According to PBEsol+D3(BJ), C26H12Se8 [P-1, No. 2] (on the lattice of C26H12S8) has a hole effective mass (harmonic mean over directions) of 0.828 mₑ.
According to rVV10, Ge2O6Sn3Zn [P4mm, No. 99] (at 1 GPa) has a hole effective mass (harmonic mean over directions) of 1.340 mₑ.